Within PET-OMAD-S (machine-learned potential), Sc5Ag4Zn in P4/mmm is found to have a formation energy of -0.32 eV/atom.
Within PBEsol, Pd2NiGe4 in R-3m (remark: without LO-TO splitting) is found to have a highest zone-center phonon frequency of 285 cm-1.